1. Si2Cl6 on the siloxane-terminated α-quartz SiO2(0001) surface, undissociated, 0.70 molecules/nm²: ωB97M-V//r2SCAN+rVV10 (remark: not checked against measurements) adsorption energy, negative when adsorption is favourable -0.50 eV